Simulation summary

monoclinic ordered In0.2Al0.8P0.4As0.6 in Cm, no. 8, neutral vacancy on the P sublattice (VP) (next to 2 Al and 2 In), pure-element reservoirs, 30-atom supercell
functional: r²SCAN+rVV10
remark: doubtful: it includes the strain energy of another functional's geometry
defect formation enthalpy ΔHf: 3.72 eV

orthorhombic Ag-Au-Sn compound Ag5AuSn2 in Amm2, no. 38
functional: PET-OMat-S (machine-learned potential)
highest phonon frequency at q = 0 for the cell used in the calculation: 149.3 1/cm

orthorhombic Si3CGe2 in Imm2, no. 44, neutral vacancy on the C sublattice (VC), supercell size: 30 atoms
functional: GGA-PBEsol
DOS near EF (about ±0.4 eV): 0.165 states/eV per atom

(010)-oriented orthorhombic CuGe2P3 surface in Imm2, no. 44, 11.3 Å slab
functional: r²SCAN
DOS near EF (about ±0.2 eV): 0.145 states/eV per atom

tetragonal calcium indium arsenide CaInAs in P4/nmm, no. 129
functional: r²SCAN
DOS near EF (about ±0.2 eV): 0.276 states/eV per atom

monoclinic Nb-Cu-Rh compound Nb10CuRh in C2/m, no. 12
functional: LDA
remark: doubtful: it includes the strain energy of another functional's geometry
energy of mixing ΔE_mix (reference states: Nb5Rh and Nb5Cu, both in space group Cmmm): 3.097 meV/atom

orthorhombic ordered Ga0.25Al0.75P in Pmm2, no. 25, Hg at the Al position (HgAl) (site 1 of 2), 1/12 substitution
functional: GGA-PBEsol
remark: doubtful
substitution energy E_sub: 2.26 eV

Fe3Co2Ni7 in Amm2, neutral C interstitial, 24-atom cell
functional: r²SCAN
DOS near EF (about ±0.4 eV): 0.558 states/eV per atom
degree of spin polarisation around EF: -49.51 %
net μ_spin per cell: 33.59 μB
largest single-site spin moment (m_max): 3.176 μB